DFT results

compound & case & theory & remark & I$_{IR}$ per cell (E ⊥ surface) [km/mol] \\
\hline
α-cristobalite SiO2(101) with 4.9 single silanols per nm² & band of the O-H stretch of OH bonded to Si (one mode per cell) at the reacting site before the step Hf-O-H* + TiCl4 → Hf-O-TiCl3* + HCl (earlier: HfCl4 binds at O-H and loses Cl as HCl, then H2O replaces the grafted group's Cl with OH, releasing HCl (three times)), 1.6 nm² cell & PBEsol & not checked against measurements & 6.8 \\